1. low-density a-InGaZnO4 model with ρ = 5.53 g·cm⁻³, O atom (bonded to 1 In, 1 Ga and 1 Zn; 2.90 Å from the defect) at interstitial H (charge -1; as H on metal; nearest metals In at 1.8 Å, In at 2.0 Å, In at 3.3 Å, Zn at 3.4 Å and Ga at 3.4 Å): r²SCAN (remark: such values missed their lab check; a learned potential made the glass; usually not the lowest form at this charge; the sign means little, as η is near 1) quadrupole coupling C_Q of ¹⁷O -2.72 MHz, field-gradient asymmetry η 0.91